First-principles data

compound, symmetry, case, theory, result
Ga2Al2AsSb3, P3m1, +1% biaxial strain in the (11-20) plane, DFT (r2SCAN), "density of states within about 0.2 eV of the Fermi level 0.023 states/eV per atom; energy relative to the unstrained cell 2.105 meV/atom; mean in-plane stress, positive in tension 1.209 GPa"
HfZrW2Ge2, I4mm, -, optB88-vdW, density of states within about 0.2 eV of the Fermi level 0.481 states/eV per atom
CdO, Fm-3m, "-2.25% biaxial strain in the (110) plane, other dimensions held", MS2, "density of states within about 0.2 eV of the Fermi level 0.156 states/eV per atom; mean Fermi velocity 2.276 10⁵ m/s; energy relative to the unstrained cell 14.03 meV/atom; mean in-plane stress, positive in tension -8.218 GPa"
ZrSnSe2Te2, P3m1, -, vdW-DF2, density of states within about 0.2 eV of the Fermi level 0.322 states/eV per atom
Mg2Zn3Al, R-3m, -, r²SCAN+D3(BJ), density of states within about 0.2 eV of the Fermi level 0.301 states/eV per atom
W3MoRh2, Fmm2, -, DFT (PBEsol), "density of states within about 0.2 eV of the Fermi level 0.967 states/eV per atom; shear modulus (Hill average) 93.85 GPa; Young's modulus (Hill average) 254.8 GPa; Drude plasma energy (mean over directions) 4.246 eV; resistivity times mean free path, ρλ (mean over directions) 9.210 10⁻¹⁶ Ω m²; Poisson's ratio (Hill average) 0.357"
Hf4N3O, Cmmm, -, DFT (PBEsol), density of states within about 0.2 eV of the Fermi level 0.346 states/eV per atom; shear modulus (Hill average) 128.4 GPa; Young's modulus (Hill average) 331.0 GPa; Poisson's ratio (Hill average) 0.288; longitudinal speed of sound in a polycrystal 5.555 km/s; transverse speed of sound in a polycrystal 3.030 km/s
SnAgIn, P4/nmm, -, sX-LDA, density of states within about 0.2 eV of the Fermi level 0.338 states/eV per atom